First-principles data

According to r²SCAN, IF5 in I4mm (remark: or more) has a m_h* along the heaviest direction of 50 mₑ.
According to r²SCAN, InSnF3 in P212121 has a m_h* along the heaviest direction of 2.10 mₑ, a splitting between the top two valence bands at the VBM of 0.21 eV, a smallest vertical gap to the next band up among states near the conduction band edge of 0.01 eV, a closest approach in energy of the top valence band to the next lower band around the VBM of 0.00 eV, an abs(E_c↑ − E_c↓) of 0.00 eV and a magnitude of the exchange splitting of the valence band edge of 0.00 eV.
According to r²SCAN+rVV10, Al2 B2 Hg1 O7 in R32 has a m_h* along the heaviest direction of 9.72 mₑ, a splitting between the top two valence bands at the VBM of 0.00 eV, a smallest vertical gap to the next band up among states near the conduction band edge of 3.44 eV and a closest approach in energy of the top valence band to the next lower band around the VBM of 0.00 eV.
According to r²SCAN+rVV10, Al2 B2 O7 Zn1 in R32 has a m_h* along the heaviest direction of 10.38 mₑ, a splitting between the top two valence bands at the VBM of 0.04 eV, a smallest vertical gap to the next band up among states near the conduction band edge of 2.39 eV and a closest approach in energy of the top valence band to the next lower band around the VBM of 0.00 eV.